First-principles data

one-shot HSE06 on r²SCAN+rVV10 orbitals and geometries predicts that a free-standing (001) film of 6 cation layers cut from monoclinic (P21/c) HfO2 (2×1 cell, bare, doped with 1 Al for Hf and 1 interstitial H per 53 Å² cell, dopants in the outermost cation layer) (remark: the same calculation in r2SCAN+rVV10 missed its lab check) has a segregation energy from the film's middle (negative if favorable) of -2.358 eV per Al.